{"compound": "monoclinic Ga2S3", "space_group": "Cc", "experiment": "band gap = 3.2 eV", "method": "HSE03", "theoretical band-gap energy [eV]": 2.8}